Calculations on $\mathrm{V_{Cu}}$ in Cu$_{2}$InAlS$_{4}$ (copper indium aluminum sulfide) (I$\bar{4}$2m) with DD-RSH-CAM yield a (0/-1) acceptor level above the valence band of 0.14 eV and a (0/-1) acceptor level below the conduction band of 2.27 eV.